We ran PBEsol+SOC on MgZnSSe [Pmm2] and found that its average electron effective mass is 0.17 m0. We ran PBE on tetragonal ZrOS ((001) biaxial strain, ε = -0.75%) and found that its average electron effective mass is 0.43 m0. We ran PBEsol on YNbO$_4$ [P$\bar{4}$m2] (remark: doubtful) and found that its average electron effective mass is 0.61 m0. We ran PBE on ordered Zr$_{0.5}$Ti$_{0.5}$O$_2$ [P2$_1$] (remark: doubtful) and found that its average electron effective mass is 3.89 m0. We ran PBE+D3 on Zn$_7$HgSe$_6$Te$_2$ [Amm2] (remark: doubtful: the cell isn't fully relaxed) and found that its average electron effective mass is 0.07 m0. We ran MS2 on PbMg$_5$S$_3$Se$_3$ [Cm] (at 4 gigapascals) and found that its average electron effective mass is 0.88 m0. When Pb$_3$WO$_5$BrCl [Cmcm] ((010) biaxial strain, ε = -1%) is calculated with r2SCAN (remark: doubtful), the average electron effective mass is 1.76 m0. When HfTiS2Se2 [C2] is calculated with GLLB-SC, the average electron effective mass is 1.41 m0. When MgZrO$_3$ [Cm] is calculated with r2SCAN (remark: doubtful), the average electron effective mass is 1.46 m0. We ran LDA on PbSnO$_2$ [Cmc2$_1$] (at 4.5 gigapascals) and found that its average electron effective mass is 0.19 m0. We ran AM05 on Ge$_3$N$_2$O$_3$ [Cmc2$_1$] and found that its average electron effective mass is 0.22 m0. When ordered GeS$_{0.75}$Se$_{1.25}$ [C2] ((001) biaxial strain, ε = -1%) is calculated with LDA, the average electron effective mass is 0.45 m0. When ordered Ga$_{0.5}$Al$_{0.5}$Sb [Cm] ([100], [010] shear strain component = +6.75%) is calculated with vdW-DF-cx (remark: doubtful: the gap is so narrow that the bands may be inverted), the average electron effective mass is 0.03 m0. When HfPtS$_4$ [P2/m] ((001) biaxial strain, ε = -0.8%) is calculated with PBEsol (remark: doubtful: the k-points may have missed a band edge, or a crossing of bands), the average electron effective mass is 0.39 m0. When Cd$_3$Ga$_2$SnO$_8$ [Cm] is calculated with r2SCAN+rVV10, the average electron effective mass is 0.20 m0. We ran PBE on Cd$_4$MnTe$_5$ [Imm2] and found that its average electron effective mass is 0.05 m0. When ordered Cd$_{0.5}$Zn$_{0.5}$Se [P3m1] is calculated with PW91, the average electron effective mass is 0.08 m0. We ran PBEsol+D3(BJ) on γ-P$_3$N$_5$ ((001) biaxial strain, ε = +1.2%) and found that its average electron effective mass is 0.79 m0. When Ga$_2$AlAs$_3$ [P3m1] is calculated with r2SCAN, the average electron effective mass is 0.08 m0. When YScBN$_3$ [Imm2] is calculated with r2SCAN, the average electron effective mass is 0.43 m0. We ran LDA on WMoSeSTe$_2$ [P3m1] (+1.6% [11$\bar{2}$0] uniaxial strain) (remark: doubtful) and found that its average electron effective mass is 0.88 m0. We ran PBE on InNbO$_4$ [Cmmm] ((001) biaxial strain, ε = +2%) and found that its average electron effective mass is 0.57 m0. When B$_3$Al$_2$As$_5$ [C2] is calculated with PBE+D3(BJ), the average electron effective mass is 0.36 m0. When Ge2BiInS5 [P3m1] is calculated with LDA, the average electron effective mass is 0.27 m0.